Calculated properties

transition-state theory on r2SCAN+rVV10 run on amorphous Si3N4 with 4.3 F and 4.3 NH per nm², reaction F* + HfCl4 → Cl* + HfFCl3, 1.16 nm² cell, gas at 10 Pa (remark: this method missed its lab check on sticking probabilities; its edge-sharing tetrahedra may be unusually reactive; one patch of a glass that a learned potential made; the slab has a lower form) finished: log10(net TOF / s⁻¹) at 150 °C, without competing reactions = -3.6, log10(net TOF / s⁻¹) at 250 °C, without competing reactions = -3.1, log10(net TOF / s⁻¹) at 350 °C, without competing reactions = -2.8, log10(net TOF / s⁻¹) at 450 °C, without competing reactions = -2.5
transition-state theory on optB88-vdW//r2SCAN+rVV10 run on Ru (0001), bare, reaction Ru(tmm)(CO)3 → Ru(tmm)(CO)2* + CO* (Ru(tmm)(CO)3 = tricarbonyl(trimethylenemethane)ruthenium) at a full inhibitor layer of trichloro(propyl)silane (bound by Si(nPr)Cl3 → SiC3H7Cl* + 2 Cl*; 1.3 per nm²), 1.57 nm² cell, gas at 10 Pa (remark: not checked against measurements; a higher saddle may lie on the way; the inhibitors move aside, over an unknown barrier; with estimated vibrations) finished: log10(net TOF / s⁻¹) at 150 °C, without competing reactions = 4.2, log10(net TOF / s⁻¹) at 250 °C, without competing reactions = 4.2, log10(net TOF / s⁻¹) at 350 °C, without competing reactions = 4.1
transition-state theory on rev-vdW-DF2//r2SCAN+rVV10 run on amorphous SiO2 with 4.1 Si-CH3 groups/nm², reaction Mo(CO)6 → MoC6O6(CH3)* (in which the surface's Si-C bond parts, with what it took from the surface in brackets), 1.45 nm² cell, gas at 10 Pa (remark: this method missed its lab check on sticking probabilities; may include the release of crowding strain; one patch of a glass that a learned potential made; the slab may have a lower form; with estimated vibrations) finished: log10(net TOF / s⁻¹) at 150 °C, without competing reactions = -34.6, log10(net TOF / s⁻¹) at 250 °C, without competing reactions = -27.8, log10(net TOF / s⁻¹) at 350 °C, without competing reactions = -23.2, log10(net TOF / s⁻¹) at 450 °C, without competing reactions = -19.8
transition-state theory on rev-vdW-DF2//r2SCAN+rVV10 run on W (110), bare, reaction Hf(NMe2)4 → C8H23HfN4* + H* (by C-H scission; Hf(NMe2)4 = tetrakis(dimethylamido)hafnium) at a full inhibitor layer of diethyl sulfide (bound by Et2S → C2H5S* + C2H5*; 2.7 per nm²), less one molecule per cell,, 1.48 nm² cell, gas at 10 Pa (remark: not checked against measurements; an unconfirmed saddle; assumes that the H is carried off; the inhibitors move aside, over an unknown barrier; with estimated vibrations) finished: log10(net TOF / s⁻¹) at 150 °C, without competing reactions = -2.5, log10(net TOF / s⁻¹) at 250 °C, without competing reactions = -3.3, log10(net TOF / s⁻¹) at 350 °C, without competing reactions = -3.8
transition-state theory on r2SCAN+rVV10 run on a-HfO2 with a surface OH coverage of 6.7 per nm², reaction [C4H9S]* + HfCp2Me2 → Me* + [C4H9S]Hf(C5H5)2Me (HfCp2Me2 = bis(cyclopentadienyl)dimethylhafnium) at a full inhibitor layer of butanethiol (bound by BuSH + OH* → C4H9S* + H2O; 3.3 per nm²), less one molecule per cell,, 1.19 nm² cell, gas at 10 Pa (remark: not checked against measurements; an unconfirmed saddle; one patch of a glass that a learned potential made; with estimated vibrations) finished: log10(net TOF / s⁻¹) at 150 °C, without competing reactions = -13.3, log10(net TOF / s⁻¹) at 250 °C, without competing reactions = -9.9, log10(net TOF / s⁻¹) at 350 °C, without competing reactions = -7.6
transition-state theory on optB88-vdW//r2SCAN+rVV10 run on amorphous Al2O3 with 7.2 OH per nm², reaction SiHCl3 → SiHCl2* + Cl*, 1.11 nm² cell, gas at 10 Pa (remark: r2SCAN+rVV10 missed its lab check on sticking probabilities; a product has no bond to the surface, and might desorb; includes a surface proton's move; one patch of a glass that a learned potential made; other bonds change too; the product can fall back, so it assumes a further step that takes 1 s; the slab has a lower form; with estimated vibrations) finished: log10(net TOF / s⁻¹) at 150 °C, without competing reactions = -1.8, log10(net TOF / s⁻¹) at 250 °C, without competing reactions = -4.1, log10(net TOF / s⁻¹) at 350 °C, without competing reactions = -5.6, log10(net TOF / s⁻¹) at 450 °C, without competing reactions = -6.7
transition-state theory on r2SCAN+rVV10 run on bare TiN(100), reaction Hf(NEtMe)4 → C12H31HfN4* + H* (by C-H scission, on the surface's metal atoms; Hf(NEtMe)4 = tetrakis(ethylmethylamido)hafnium), 1.16 nm² cell, gas at 10 Pa (remark: this method missed its lab check on sticking probabilities; assumes that the H is carried off; crowded by its periodic images) finished: log10(net TOF / s⁻¹) at 150 °C, without competing reactions = 1.0, log10(net TOF / s⁻¹) at 250 °C, without competing reactions = 3.2, log10(net TOF / s⁻¹) at 350 °C, without competing reactions = 4.0, log10(net TOF / s⁻¹) at 450 °C, without competing reactions = 3.9